Task: estimate the HSE06 result for Be substituting for Li (site 2 of 2) in hexagonal LiO (P63/mmc) (1 in 16).
Answer: calculated gap between filled and empty levels 2.466 eV, net spin moment of the cell 1 μB and largest spin moment on one atom 0.420 μB

Q: What does HSE06 give for a Sn substitutional on In (Sn_In) in rhombohedral Ga3InBP5 (R3m) (sublattice concentration 1/7)?
A: The calculated gap between filled and empty levels is 0.000 eV.

Q: What does mBEEF give for Sb substituting for Ti in AgCrTiS4 (I212121) (1 in 4)?
A: The calculated gap between filled and empty levels is 0.000 eV.

Task: estimate the r2SCAN result for a neutral Si vacancy defect (Vac_Si) (site 1 of 4) in monoclinic Ge5Si2 (Cm) (42-atom supercell).
Answer: calculated gap between filled and empty levels 0.000 eV

Q: What does PBEsol+D3(BJ) give for a Sb substitutional on Te (Sb_Te) in hexagonal Ga2TeSe (P-6m2) (sublattice concentration 1/8)?
A: The calculated gap between filled and empty levels is 0.000 eV.

Task: estimate the PBEsol result for a Se substitutional on As (Se_As) in monoclinic NiCs2As2 (C2/c) (sublattice concentration 1/12).
Answer: calculated gap between filled and empty levels 0.082 eV

Q: What does HSE06 give for a neutral Al vacancy defect (Vac_Al) (site 2 of 6) in monoclinic Al6As5Sb (Pm) (24-atom supercell)?
A: The calculated gap between filled and empty levels is 0.000 eV.

Task: estimate the r2SCAN result for graphite (C) (P63/mmc).
Answer: calculated gap between filled and empty levels 0.000 eV

Q: What does N12-SX give for a neutral H vacancy (site 3 of 4) in H4MnPO5F (P-1) (24-atom cell)?
A: The calculated gap between filled and empty levels is 2.366 eV, the net spin moment of the cell is 9 μB and the largest spin moment on one atom is 4.568 μB.

Q: What does BEEF-vdW give for Ag3SbTe4 (Pmn21) (remark: doubtful: the k-points may have missed a band edge, or a crossing of bands)?
A: The calculated gap between filled and empty levels is 0.036 eV.

Q: What does rVV10 give for trigonal PtSn4S8Se2 (P3m1)?
A: The calculated gap between filled and empty levels is 0.063 eV.

Q: What does HSE06 give for Fe substituting for Cr (site 2 of 2) in MnCr2SnO6 (R3) (1 in 8)?
A: The calculated gap between filled and empty levels is 2.260 eV, the net spin moment of the cell is 6 μB and the largest spin moment on one atom is 4.551 μB.

Task: estimate the vdW-DF2 result for a Li substitutional on Pd (Li_Pd) in L12 SnPd3 (Pm-3m) (sublattice concentration 1/24).
Answer: calculated gap between filled and empty levels 0.000 eV

Task: estimate the PBEsol result for Ga substituting for Si in BaAu2SiSe4 (I222) (1 in 4).
Answer: calculated gap between filled and empty levels 0.000 eV

Task: estimate the HSE06 result for a neutral O vacancy defect (Va_O) in trigonal VBaAsO6 (P312) (27-atom supercell).
Answer: calculated gap between filled and empty levels 2.063 eV, net spin moment of the cell 2 μB and largest spin moment on one atom 0.842 μB

Task: estimate the PBEsol result for a neutral Sb antisite on the As site (Sb_As) (site 3 of 4) in trigonal Al5GaAs4Sb2 (P3m1) (48-atom supercell).
Answer: calculated gap between filled and empty levels 0.000 eV

Task: estimate the LDA result for a neutral Sn vacancy defect (Vac_Sn) in a sheet of Sn2Ti2ZrSe10 (30-atom supercell).
Answer: calculated gap between filled and empty levels 0.000 eV

Task: estimate the HSE06 result for an O substitutional on F (O_F) (2-fold site) in monoclinic Zn2SiF8 (C2/m) (sublattice concentration 1/24).
Answer: calculated gap between filled and empty levels 3.510 eV, net spin moment of the cell 1 μB and largest spin moment on one atom 0.747 μB

Q: What does PBEsol give for a Mo substitutional on vanadium (Mo_V) in monoclinic VZr2NaF11 (C2/m) (sublattice concentration 1/4)?
A: The calculated gap between filled and empty levels is 0.140 eV.

Task: estimate the HSE06 result for a neutral Cs vacancy defect (Vac_Cs) in tetragonal KCsS (P4/nmm) (24-atom supercell) (remark: doubtful: the run may have ended in a false, metastable or unconverged electronic or spin state).
Answer: calculated gap between filled and empty levels 0.000 eV

Q: What does r2SCAN give for a Pd substitutional on Si (Pd_Si) in orthorhombic Mg2SiO4 (magnesium orthosilicate) (Cmc2_1) (doped with 25% palladium)?
A: The calculated gap between filled and empty levels is 1.481 eV.

Task: estimate the DD-PBE0 result for a neutral vanadium vacancy defect (Va_V) in tetragonal VAgF6 (P4_2/mcm) (32-atom supercell).
Answer: calculated gap between filled and empty levels 0.453 eV, net spin moment of the cell 1 μB and largest spin moment on one atom 0.283 μB

Task: estimate the HISS result for a N substitutional on O (N_O) (2-fold site) in monoclinic Hf2BiNaO6 (C2/m) (sublattice concentration 1/18).
Answer: calculated gap between filled and empty levels 2.789 eV, net spin moment of the cell 1 μB and largest spin moment on one atom 0.718 μB

Task: estimate the HSE06 result for Ni substituting for Cu in Cu2CrGaO4 (C2/m) (1 in 8).
Answer: calculated gap between filled and empty levels 1.878 eV, net spin moment of the cell 1 μB and largest spin moment on one atom 2.608 μB